DFT results

According to r2SCAN with HSE06's shift, amorphous In₂₀Ge₁₉Te₆₁ (at.%) (remark: a learned potential made the glass) has a refractive index n at λ = 1550 nm of 4.173.